First-principles data

According to DFT (r2SCAN), Hf3Zr2N5 (Immm) has a calculated E_gap of 0.00 eV.